First-principles data

Compound  Symmetry  System  Functional  Result
Ge2MgTm2(110) surface  P4/mbm, No. 127  terminated by 2 Mg, with Tm beneath and, on the other side, Tm-terminated, with Ge beneath  r2SCAN  surface energy γ̄ (mean of top and bottom surfaces) 1.53 J m⁻²; mean tensile surface stress τ (in-plane average) 1.0 N/m
Cu2GeTe4Zn(110) surface  I-42m, No. 121  ZnGeTe2-terminated, with Cu2Te2 beneath and, on the other side, Cu2Te2-terminated, with ZnGeTe2 beneath  r2SCAN+rVV10  surface energy γ̄ (mean of top and bottom surfaces) 0.54 J m⁻²; mean tensile surface stress τ (in-plane average) 0.7 N/m
Ag2HgSiTeS3  Cm  (110) surface, ending in half a plane of Hg over Te and, on the other side, ending in half a plane of Hg over S  r2SCAN+rVV10  surface energy γ̄ (mean of top and bottom surfaces) 0.42 J m⁻²; mean tensile surface stress τ (in-plane average) 0.2 N/m
InAlN2  Pna21  (110) surface, ending in In over N and, on the other side, ending in InN over InN  r2SCAN  surface energy γ̄ (mean of top and bottom surfaces) 1.89 J m⁻²; energy of filled surface states above the top of the valence band 0.37 eV; unoccupied surface-state position below the conduction band edge 0.16 eV; mean tensile surface stress τ (in-plane average) -0.4 N/m
GaSnSr(0001) surface  P6_3/mmc, No. 194  Sn-terminated, with Ga beneath and, on the other side, Sr-terminated, with Sn beneath  r2SCAN  surface energy γ̄ (mean of top and bottom surfaces) 0.95 J m⁻²; mean tensile surface stress τ (in-plane average) 0.8 N/m
MgP4Si2Sr(110) surface  I-4, No. 82  P-terminated, with MgSi beneath and, on the other side, P-terminated, with SrSi beneath  r2SCAN  surface energy γ̄ (mean of top and bottom surfaces) 0.61 J m⁻²; unoccupied surface-state position below the conduction band edge 0.21 eV; mean tensile surface stress τ (in-plane average) 0.2 N/m
Al4CN2O(110) surface  I-42m, No. 121  Al2CO-terminated, with Al2N2 beneath and, on the other side, Al2N2-terminated, with Al2CO beneath  r2SCAN  surface energy γ̄ (mean of top and bottom surfaces) 2.26 J m⁻²; energy of filled surface states above the top of the valence band 0.62 eV; mean tensile surface stress τ (in-plane average) -0.5 N/m
CeRu2Si2(001) surface  I4/mmm, No. 139  Si-terminated, with 2 Ru beneath and, on the other side, Ce-terminated, with Si beneath  r2SCAN  surface energy γ̄ (mean of top and bottom surfaces) 1.54 J m⁻²; mean tensile surface stress τ (in-plane average) 0.3 N/m
N4Ti3Zr(210) surface  Pm-3m, No. 221  Ti2N2-terminated, with ZrTiN2 beneath and, on the other side, ZrTiN2-terminated, with Ti2N2 beneath  r2SCAN  surface energy γ̄ (mean of top and bottom surfaces) 2.12 J m⁻²; mean tensile surface stress τ (in-plane average) 1.5 N/m
BaLa5Te8(101) surface  I-4, No. 82  Te-terminated, with La and 2 Te beneath and, on the other side, La-terminated, with Te and Ba beneath  r2SCAN+rVV10  surface energy γ̄ (mean of top and bottom surfaces) 0.75 J m⁻²; mean tensile surface stress τ (in-plane average) 0.0 N/m
CGa2V6(001) surface  I4/mmm, No. 139  V4C-terminated, with V beneath and, on the other side, V-terminated, with 2 Ga beneath  r2SCAN  surface energy γ̄ (mean of top and bottom surfaces) 2.36 J m⁻²; mean tensile surface stress τ (in-plane average) 2.3 N/m
NdB4  P4/mbm  (110) surface, ending in Nd2B2 over B and, on the other side, ending in B over 2 B  r2SCAN  surface energy γ̄ (mean of top and bottom surfaces) 2.40 J m⁻²; mean tensile surface stress τ (in-plane average) 0.2 N/m
BiCa2O6Pt(001) surface  P2_1/c, No. 14  O-terminated, with 2 Ca beneath and, on the other side, terminated by 2 O, with BiPt beneath  r2SCAN  surface energy γ̄ (mean of top and bottom surfaces) 1.04 J m⁻²; mean tensile surface stress τ (in-plane average) 0.6 N/m
Mg2SeTe(11-3) surface  Cm, No. 8  Mg2SeTe-terminated, with Mg2SeTe beneath  r2SCAN+rVV10  surface energy γ̄ (mean of top and bottom surfaces) 0.53 J m⁻²; mean tensile surface stress τ (in-plane average) 0.1 N/m
C15 Al2Sc(111) surface  Fd-3m, No. 227  Sc-terminated, with Al beneath and, on the other side, terminated by 3 Al, with Sc beneath  r2SCAN  surface energy γ̄ (mean of top and bottom surfaces) 1.43 J m⁻²; mean tensile surface stress τ (in-plane average) 1.5 N/m
Al2SSe3Zn(001) surface  P1, No. 1  terminated by half a layer of Al, with Se beneath and, on the other side, terminated by half a layer of Al, with 2 Se beneath  r2SCAN  surface energy γ̄ (mean of top and bottom surfaces) 0.80 J m⁻²; energy of filled surface states above the top of the valence band 1.45 eV; unoccupied surface-state position below the conduction band edge 0.45 eV; mean tensile surface stress τ (in-plane average) -0.1 N/m
CoEr3Si3(001) surface  C2/m, No. 12  Er-terminated, with Co beneath and, on the other side, Si-terminated, with Er beneath  r2SCAN  surface energy γ̄ (mean of top and bottom surfaces) 1.37 J m⁻²; mean tensile surface stress τ (in-plane average) 1.9 N/m
perovskite O3RuY(010) surface  -  YO-terminated, with O beneath and, on the other side, O-terminated, with Ru beneath  r2SCAN  surface energy γ̄ (mean of top and bottom surfaces) 1.72 J m⁻²; mean tensile surface stress τ (in-plane average) 2.3 N/m
Fe6Si  R-3m  (10-11) surface, ending in half a plane of Fe over Fe and Si and, on the other side, ending in half a plane of Fe over Fe, Fe, Fe, Fe and Si  r2SCAN  surface energy γ̄ (mean of top and bottom surfaces) 2.58 J m⁻²; mean tensile surface stress τ (in-plane average) 1.6 N/m
Al4Ir3La2Pt(001) surface  P-4m2, No. 115  Al-terminated, with IrPt beneath and, on the other side, La-terminated, with Ir beneath  r2SCAN  surface energy γ̄ (mean of top and bottom surfaces) 1.43 J m⁻²; mean tensile surface stress τ (in-plane average) 2.0 N/m
SrCa3Sn2  Pmc21  (001) surface, ending in Sr over Ca and, on the other side, ending in Ca over Ca and Sn  r2SCAN  surface energy γ̄ (mean of top and bottom surfaces) 0.65 J m⁻²; mean tensile surface stress τ (in-plane average) 0.7 N/m
AlAu2Zr(111) surface  Fm-3m, No. 225  terminated by half a layer of Au, with Zr beneath and, on the other side, terminated by half a layer of Au, with Al beneath  r2SCAN  surface energy γ̄ (mean of top and bottom surfaces) 1.31 J m⁻²; mean tensile surface stress τ (in-plane average) 2.6 N/m
LaNiPdSi2  I-4m2  (101) surface, ending in half a plane of La over Ni and, on the other side, ending in half a plane of La over Pd  r2SCAN  surface energy γ̄ (mean of top and bottom surfaces) 1.49 J m⁻²; mean tensile surface stress τ (in-plane average) 1.4 N/m
Ge2Nb2Ru3(10-14) surface  R3m, No. 160  terminated by 3 Ru, with NbGe beneath and, on the other side, NbGe-terminated, with NbGe beneath  r2SCAN  surface energy γ̄ (mean of top and bottom surfaces) 2.71 J m⁻²; mean tensile surface stress τ (in-plane average) 3.4 N/m
As2Ba3Cr2O5Sc2(103) surface  I4/mmm, No. 139  Ba-terminated, with CrO (out of CrO2) and As beneath and, on the other side, terminated by O (out of CrO2), with Sc and O beneath  r2SCAN  surface energy γ̄ (mean of top and bottom surfaces) 0.94 J m⁻²; mean tensile surface stress τ (in-plane average) 1.1 N/m
Ca5In4Mg(100) surface  P4/mmm, No. 123  terminated by In (out of MgIn4), with 5 Ca beneath and, on the other side, terminated by MgIn3 (out of MgIn4), with 5 Ca beneath  r2SCAN  surface energy γ̄ (mean of top and bottom surfaces) 0.90 J m⁻²; mean tensile surface stress τ (in-plane average) 0.3 N/m
ScB12  Fm-3m  (111) surface, ending in 6 B over 3 B and, on the other side, ending in 3 B over Sc  r2SCAN  surface energy γ̄ (mean of top and bottom surfaces) 3.14 J m⁻²; mean tensile surface stress τ (in-plane average) 1.0 N/m
C5Nb5Ti(001) surface  C2/m, No. 12  NbC-terminated, with NbC and TiC beneath and, on the other side, Nb-terminated, with NbC beneath  r2SCAN  surface energy γ̄ (mean of top and bottom surfaces) 2.68 J m⁻²; mean tensile surface stress τ (in-plane average) 1.6 N/m
AsBSi2(101) surface  I-42d, No. 122  Si-terminated, with As beneath and, on the other side, As-terminated, with Si beneath  r2SCAN  surface energy γ̄ (mean of top and bottom surfaces) 1.50 J m⁻²; mean tensile surface stress τ (in-plane average) 2.7 N/m
Pd4S  P-421c  (101) surface, ending in Pd over 2 S and, on the other side, ending in Pd over Pd and 2 Pd  r2SCAN  surface energy γ̄ (mean of top and bottom surfaces) 1.31 J m⁻²; mean tensile surface stress τ (in-plane average) 1.4 N/m
B2 YZn(111) surface  -  Zn-terminated, with Y beneath and, on the other side, Y-terminated, with Zn beneath  r2SCAN  surface energy γ̄ (mean of top and bottom surfaces) 1.31 J m⁻²; mean tensile surface stress τ (in-plane average) 1.0 N/m
HgIn(0001) surface  R-3m, No. 166  In-terminated, with Hg beneath and, on the other side, Hg-terminated, with In beneath  r2SCAN  surface energy γ̄ (mean of top and bottom surfaces) 0.53 J m⁻²; mean tensile surface stress τ (in-plane average) 0.7 N/m